{"compound": "CaGa2TiO6", "space_group": "#146", "method": "MACE-MPA-0 (machine-learned potential)", "B0 [GPa]": 154}
{"compound": "barium hexafluorozirconate", "space_group": "#225", "method": "PET-MAD-S 1.6 (machine-learned potential)", "B0 [GPa]": 42}
{"compound": "cotunnite-type PbBr2", "space_group": "Pnma", "system": "at 6 GPa", "method": "PET-OMAD-S (machine-learned potential)", "B0 [GPa]": 60}
{"compound": "CoCu5Al6", "space_group": "#12", "method": "MACE-MPA-0 (machine-learned potential)", "remark": "doubtful: it relaxed to a cell whose proportions differ from the given one's by over 8%", "B0 [GPa]": 130}
{"compound": "RaPtBr6", "space_group": "#166", "method": "hybrid DFT (HSE06)", "B0 [GPa]": 10}
{"compound": "Mg5S4Te", "space_group": "#160", "method": "DFT-PBEsol", "B0 [GPa]": 51}
{"compound": "PtCd2", "space_group": "#63", "method": "DFT-PBEsol", "B0 [GPa]": 127}
{"compound": "Mg2NbPd3", "space_group": "#123", "method": "N12", "B0 [GPa]": 125}
{"compound": "V4ZnInN2", "space_group": "P-6m2", "method": "DFT-PBEsol", "B0 [GPa]": 177}
{"compound": "NbRh7", "space_group": "#225", "method": "GFN1-xTB (tight binding)", "B0 [GPa]": 209}
{"compound": "Fr2K4I4BrCl", "space_group": "#8", "method": "DFT-PBEsol", "B0 [GPa]": 12}
{"compound": "In5AsSb4", "space_group": "I-4", "method": "SevenNet-0 (machine-learned potential)", "B0 [GPa]": 38}
{"compound": "Hf2Nb2CN3", "space_group": "#123", "method": "SevenNet-0 (machine-learned potential)", "B0 [GPa]": 284}
{"compound": "lanthanum orthoantimonate", "space_group": "#65", "method": "PET-OMAD-S (machine-learned potential)", "B0 [GPa]": 135}
{"compound": "Sr2Rh3Al", "space_group": "#166", "method": "PET-OMat-S (machine-learned potential)", "B0 [GPa]": 89}
{"compound": "ZrNi3Si2", "space_group": "P6/mmm", "method": "DFT-PBEsol", "B0 [GPa]": 196}
{"compound": "CdAu5Al", "space_group": "P4/mmm", "method": "DFT-PBEsol", "B0 [GPa]": 135}
{"compound": "Cs3LiBr4", "space_group": "#221", "method": "DFT-PBEsol", "B0 [GPa]": 14}
{"compound": "HfCuAl5", "space_group": "#123", "method": "PET-OMat-S (machine-learned potential)", "B0 [GPa]": 95}
{"compound": "LaYP2", "space_group": "#123", "method": "PET-OMAD-S (machine-learned potential)", "B0 [GPa]": 73}
{"compound": "Sr2Y2O5", "space_group": "#12", "method": "MACE-MPA-0 (machine-learned potential)", "B0 [GPa]": 105}
{"compound": "K2PbF2Cl2", "space_group": "#139", "method": "SevenNet-l3i5 (machine-learned potential)", "B0 [GPa]": 23}
{"compound": "MgVO2", "space_group": "#12", "method": "MACE-MPA-0+D3(BJ) (machine-learned potential)", "B0 [GPa]": 183}
{"compound": "W2GeP", "space_group": "P4mm", "method": "HSEsol", "B0 [GPa]": 258}
{"compound": "Ta3Mo5", "space_group": "#99", "method": "DFT-PBEsol", "B0 [GPa]": 255}
{"compound": "Al4PAsSb2", "space_group": "#156", "method": "DFT-PBEsol", "B0 [GPa]": 63}
{"compound": "AgCu5", "space_group": "#123", "method": "hybrid DFT (HSE06)", "B0 [GPa]": 117}
{"compound": "Hg2SSe", "space_group": "P3m1", "method": "PET-OMat-S (machine-learned potential)", "B0 [GPa]": 45}
{"compound": "Ag4CuSi", "space_group": "#123", "method": "DFT-PBEsol", "B0 [GPa]": 100}
{"compound": "TiNbCu2Si4", "space_group": "#99", "method": "DFT-PBEsol", "B0 [GPa]": 162}
{"compound": "CaMgAl", "space_group": "Imma", "method": "HISS", "B0 [GPa]": 41}
{"compound": "Fe5SiAs", "space_group": "P4/mmm", "method": "MACE-MPA-0 (machine-learned potential)", "remark": "doubtful: it relaxed to a cell whose proportions differ from the given one's by over 8%", "B0 [GPa]": 144}